First-principles data

Formula & Space group & System & Functional & Remark & Work function [eV] \\
\hline
W3GeSi5 & - & thin (110)-oriented layer, about 9 Å thick & HSE & - & 4.36 \\
HfPd2Au6 & C2/m & (100) surface, 11.7 Å film & GGA-PBEsol & - & 4.75 \\
Ca3Mg2Zn2 & - & (100) film, about 11 Å thick (on the ordered crystal's own axes), with Al for the outermost Mg & GGA-PBEsol & - & 3.45 \\
V8N & P42/mnm & (100) surface, 8.6 Å film & GGA-PBEsol & - & 4.75 \\
Rh2YB2C & I4/mmm, No. 139 & (1 0 0) face, 7.5 Å film & HSEsol & doubtful & 4.35 \\
ordered Hf0.5Ti0.5Te2 & Imma, No. 74 & (1 1 0) face, 11.0 Å film & WC & - & 5.02 \\
Al3Sc2La & P4/mmm, No. 123 & (1 1 0) face, 4.9 Å film & mBEEF & - & 3.14 \\
In4Rh2Ir & - & thin (10-11)-oriented layer, about 8 Å thick (on the ordered crystal's own axes), with Pb for the outermost In & DFT-LDA & - & 4.49 \\